Calculated properties

## BaMg2N2, (110) film, about 11 Å thick (on the ordered crystal's own axes), with Ca for the outermost Ba
HSE06 results
theoretical smallest direct gap: 0.637 eV

## CdZnTe2 [Pmn21], (100) surface, 4.5 Å film
BLYP+D3(BJ) results
theoretical smallest direct gap: 2.645 eV

## SiGe [P3m1]
PBEsol0 results
theoretical smallest direct gap: 1.953 eV

## KH [Fm-3m], (110) surface, 11.9 Å film
HSE06 results
theoretical smallest direct gap: 3.825 eV

## rhombohedral GeBi$_2$Te$_4$ [No. 166], sheet, layer number N = 1
LDA results
theoretical smallest direct gap: 1.118 eV
experiment: bulk GeBi2Te4 (R-3m): band gap = 0.18 eV

## wurtzite CdSe [P63mc], (10-10) surface, 14.9 Å film
GLLB-SC results
theoretical smallest direct gap: 2.076 eV
experiment: bulk CdSe (P63mc): band gap = 1.8 eV (295 K)

## ordered Ga$_{0.5}$Al$_{0.5}$P, (11-20) film, ~8 Å thick ({110} of the parent cubic lattice)
HSE06@PBE results
theoretical smallest direct gap: 2.426 eV

## anhydrite (CaSO$_4$) [No. 63], (1 0 0)-oriented surface, film 10.5 angstroms in thickness
PBE0@PBE results
theoretical smallest direct gap: 8.355 eV

## (0 1 0) monoclinic ordered Hf$_{0.5}$Ti$_{0.5}$O$_2$ surface [No. 11], film 7.3 angstroms in thickness
PBE results
theoretical smallest direct gap: 3.536 eV

## monoclinic Bi$_4$Sb$_2$STe$_8$ [No. 12], sheet, layer number N = 1
r2SCAN results
theoretical smallest direct gap: 1.270 eV

## β-GaS
HSE06@PBE results
theoretical smallest direct gap: 2.556 eV
experiment: smallest direct gap = 2.8 eV (298 K, approximate one-photon absorption edge)

## (11$\bar{2}$0) trigonal Mg$_2$PCl surface [No. 156], film 11.9 angstroms in thickness
HSE06@PBE results
theoretical smallest direct gap: 2.320 eV